Calculated properties

We ran GGA-PBEsol on PdNi2 [Immm] (no spin) (remark: doubtful: it includes the strain energy of another functional's geometry) and found that its energy relative to the ferromagnetic start is 65.75 meV per Ni atom.